{"compound": "Al(N(CH3)2)2(acac) on Al/Co-terminated CoAl(110)", "system": "acac: acetylacetonate", "method": "rev-vdW-DF2", "ΔZPVE on adsorption [eV]": 0.01, "net QTAIM charge on the adsorbate [e]": -1.43, "adsorption-induced work function change at a coverage of one adsorbate per 1.6 nm² [eV]": -0.82, "highest harmonic vibrational frequency of the adsorbate [cm-1]": 3022}
{"compound": "SiC", "space_group": "P63mc, no. 186", "system": "V on Si's site at the Si core of the basal 90° Shockley partial, 4H polytype, Burgers vector 1/3⟨1-100⟩, line along ⟨11-20⟩, glide plane (0001), core structure: glide set, with the double-period reconstruction, one defect per 12.3 Å of line", "method": "HSE06 on r²SCAN geometries", "remark": "the same calculation in r2SCAN missed its lab check in Si", "Eb to the dislocation (Eb > 0 attractive), EF − E_VBM = 0.6 eV [eV]": 0.97, "Eb to the dislocation (Eb > 0 attractive), EF − E_VBM = 2.91 eV [eV]": 1.08}
{"compound": "interstitial phosphorus just below the aluminum-terminated (100) surface of RuAl", "system": "1.4 P atoms/nm², most stable site 2.15 to 4.3 Å deep", "method": "rev-vdW-DF2", "remark": "this method missed its lab check on pure metals; metastable, as a structure with a displaced host atom lies over 1 eV lower", "incorporation energy of P with μ_P = E(PH3) − 3/2 E(H2) (gas-phase molecules, negative when exothermic) [eV]": 2.62, "energy referenced to phosphorus adsorbed on the surface [eV]": 4.05}
{"compound": "monoclinic (P21/c) Hf0.5Zr0.5O2 with N on 3.12% of the anion sites and compensating vacancies on 1.56% of the O sites", "system": "stress-free, one quasi-random Hf16Zr16O61N2 cell", "method": "GGA-PBEsol", "remark": "not checked against measurements", "orientationally averaged ε∞": 5.21}
{"compound": "gas-phase dissociative electron attachment e⁻ + SnMe3(SMe) → SnMe3⁻ + SMe", "method": "r²SCAN-D4//ωB97X-D3(BJ)", "remark": "not checked against measurements", "thermodynamic threshold energy at 0 K [eV]": 1.42}
{"compound": "C interstitial within a freestanding 2H-WSe2 monolayer", "method": "dielectric-dependent range-separated hybrid r²SCAN", "remark": "the same atoms are lower as another defect; such values missed their lab check", "ε(+/0) − Ev [eV]": 0.22, "Ec − ε(+/0) [eV]": 2.36, "Fermi-level position of the +1/0 charge-state transition, with the vacuum level as zero [eV]": -5.55}
{"compound": "elementary step TiBr4* + AlCl2* → AlBrCl2* + TiBr3* on Al-terminated Al3Ti(110)", "method": "RPBE//rev-vdW-DF2", "remark": "the program warned about an electronic state", "activation barrier with respect to the separately adsorbed reactants [eV]": 0.35}
{"compound": "otherwise clean Si0.5Ge0.5(001)-2×1, strained to the lattice of Si (−2.0%)", "system": "reaction GeH2* → GeH* + H* (decomposition of an adsorbed fragment; the group's H moves to a surface Ge atom that is bonded to its site) bridging neighbouring atoms of two dimers in one row (Si and Si), 2.36 nm² cell", "method": "transition-state theory on HSE06-D3(BJ)//r²SCAN+rVV10", "remark": "r2SCAN+rVV10 missed its lab check on barriers; a state with two lone dangling bonds may have a lower, spin-polarized form; one random arrangement of the alloy", "log10 of the rate coefficient for crossing the barrier, in s⁻¹, at 400 °C": 6.4, "log10 of the rate coefficient for crossing the barrier, in s⁻¹, at 600 °C": 7.9, "log10 of the rate coefficient for crossing the barrier, in s⁻¹, at 800 °C": 8.9, "log10 of the rate coefficient for crossing the barrier, in s⁻¹, at 1000 °C": 9.6}
{"compound": "polar o-HfO2 with 12.5% of the cations replaced by Bi and 3.12% of the O sites left vacant as compensation", "system": "stress-free, one quasi-random Hf28Bi4O62 cell, single domain, axis 1 the long one and 3 along the polarization as counted from fluorite", "method": "r²SCAN", "remark": "not checked against measurements", "piezoelectric coefficient e33 [C m⁻²]": -1.37, "piezoelectric coefficient e31 [C m⁻²]": -2.17, "piezoelectric coefficient e32 [C m⁻²]": -1.50, "piezoelectric coefficient e15 [C m⁻²]": -0.48, "piezoelectric coefficient e24 [C m⁻²]": 0.54}
{"compound": "an adlayer of SiCl on W(110)", "system": "1.14 nm² cell", "method": "rev-vdW-DF2", "remark": "at best metastable in rev-vdW-DF2; a forced packing, past saturation; lies above a mixture of thinner and denser layers in rev-vdW-DF2", "average formation energy per adsorbate at a coverage of 11.4 nm⁻², relative to gas-phase SiH4, HCl and H2 [eV]": -1.80, "average formation energy per adsorbate at a coverage of 13.2 nm⁻², relative to gas-phase SiH4, HCl and H2 [eV]": -1.11}
{"compound": "bare NiAl(110)", "system": "surface Ni atom (bonded to 6 Al and 4 Ni, and to Mo of the adsorbate; 0.2 Å below the adsorbate-free surface's top heavy atom) beside reacted MoOCl4 (split into Cl3MoO (on Al and Ni) and Cl (on Al and Ni)), coverage 1.08 per nm²", "method": "r²SCAN+rVV10", "remark": "other products may be lower", "distance from Ni to its nearest bonded Al neighbour [angstrom]": 2.35, "max. Ni-Al bond distance [angstrom]": 2.63, "d_min(Ni–Ni) [angstrom]": 2.69, "largest bond length d(Ni–Ni) [angstrom]": 3.03, "nickel–molybdenum bond distance to the adsorbate [angstrom]": 2.26}
{"compound": "polar orthorhombic ZrO2 (space group Pca2₁)", "system": "(111) film at +1% biaxial strain, uniform polarization reversal through the tetragonal structure", "method": "r²SCAN+rVV10", "mean anion displacement relative to the cations [angstrom]": 0.556, "effective charge per anion over the polarisation reversal path [e]": -1.97}